Computed values

formula  space group  case  functional  static refractive index (HSE06, independent-particle approximation)  static birefringence Δn (HSE06, IPA)
strontium phosphide (SrP)  P-62m, no. 189  wavelength: 589  HSE06 with independent particles, at long wavelengths  2.55  0.424